BaZrNbSe5 [P1] by r2SCAN meta-GGA -> enthalpy of formation -1.56 eV atom⁻¹
Ba$_3$SrCu$_2$Se$_4$ [P1, #1] by r2SCAN meta-GGA -> enthalpy of formation -1.84 eV atom⁻¹
NbGe$_3$ [I4/mmm, #139] by r2SCAN meta-GGA -> enthalpy of formation 0.04 eV atom⁻¹
HBO$_2$ [P2$_1$2$_1$2$_1$, #19] by r2SCAN+rVV10 -> enthalpy of formation -1.98 eV atom⁻¹ [expt.: HBO2 (phase not stated): formation enthalpy -794.25 kJ/mol (298.15 K)]